compound & symmetry & system & functional & calculated band gap [eV] \\
\hline
Ag$_{3}$SnF$_{7}$ & Cm & under 2 GPa pressure & HSE06 & 2.6 \\
KCaI2Br & P1 & +1% biaxial strain in the (001) plane & evGW0@r2SCAN & 6.6 \\